Within r2SCAN meta-GGA, LaSi2NbO8 (I-4m2) (remark: without LO-TO splitting) is found to have a top zone-centre optical mode of 1051 cm⁻¹.

TiSn2Se4Te2 (C2/m) was studied in r2SCAN+D3(BJ), where its cell volume per atom equals 26.6 Å^3/atom.

Within DFT (PBEsol), AlGaCaS4 (P4/nbm) is found to have a C13 of 19.26 GPa, a C33 of 133.5 GPa, a C44 of 24.16 GPa, a Poisson's ratio (Voigt–Reuss–Hill average) of 0.246, a longitudinal wave velocity of the polycrystalline aggregate of 5.147 km s⁻¹ and a vt (polycrystal) of 2.989 km s⁻¹.

Mg3Zn4O7 (R3m) (+2% biaxial strain in the (0001) plane) was studied in DFT (PBEsol), where its cell volume per atom equals 12.1 Å^3/atom.

MgPbPAs (I212121) was studied in GLLB-SC, where its electron effective mass m* equals 0.07 m_0.

Within r2SCAN meta-GGA, MgBe4Se4Te (Imm2) is found to have an electron effective mass m* of 0.41 m_0.

ordered Ga0.5Al0.5As0.5Sb0.5 (Pmm2) (-0.5% isotropic strain within the (001) plane) was studied in DFT (PBEsol), where its cell volume per atom equals 25.7 Å^3/atom.

Pb2SnCGe2 (I-4m2) was studied in HSE06 hybrid DFT (remark: without LO-TO splitting), where its top zone-centre optical mode equals 434 cm⁻¹.

half-Heusler BiRhHf was studied in r2SCAN meta-GGA, where its ρ_calc equals 12.55 g/cm^3, its mean NN distance equals 2.762 angstrom, its unit cell dimension a equals 6.379 angstrom and its Rh-site bond length averaged over the 8 nearest neighbours equals 2.762 angstrom.

Mg2SrSe3 (Immm) was studied in PET-MAD-S 1.6 (machine-learned potential) (remark: without LO-TO splitting), where its top zone-centre optical mode equals 250 cm⁻¹.

Within DFT (PBEsol), Cu2LaMg2 (I4/mmm) (remark: without LO-TO splitting) is found to have a top zone-centre optical mode of 305 cm⁻¹.

Within r2SCAN meta-GGA, SnLa3 (I4/mmm) is found to have a ρ0λ within the basal plane of 10.74 10⁻¹⁶ Ω m² and a bulk resistivity × MFP, c direction of 14.81 10⁻¹⁶ Ω m².